formula, symmetry, system, method, remark, substitutional energy [eV]
Ga₄In₂P₅As, R3, "Ge on the P site (Ge_P) (next to 4 Ga), 1 in 10", DFT-PBEsol, -, 1.19
PtCuSrGe₂, I4̄m2, "Si on the Ge site (Si_Ge), 1 in 10", r²SCAN+SOC, doubtful: it includes the strain energy of another functional's geometry, -0.24
MgCd6ZnSe8, P-42m, "Sb substituting for Se (next to 3 Cd and 1 Mg), 1 in 16", rev-vdW-DF2, doubtful: it includes the strain energy of another functional's geometry, 2.32
ordered Si₀.₅Ge₀.₅, Pnnm, "Sb on the Ge site (Sb_Ge), 1 in 16", DFT-HSE06, doubtful: it includes the strain energy of another functional's geometry, 1.25